DFT results

crystal, symmetry, theory, Eg^HSE06 [eV], measured
NaV2F6, P42/mnm, DFT-HSE06, 1.04, -
Mn3Cl2, R-3m, DFT-HSE06, 0.00, -
Mn2VWO6, P1, DFT-HSE06, 1.18, -
Cs3CoFeO5, Pm, DFT-HSE06, 2.32, -
goethite (ferric oxyhydroxide), -, DFT-HSE06, 3.36, -
CoVO3F, P21/m, DFT-HSE06, 3.15, -
chalcopyrite AGSe, I-42d, DFT-HSE06, 1.44, "band gap = 1.83 eV (chalcopyrite, 300 K)"
Na2CdO2, Pbcn, DFT-HSE06, 2.39, -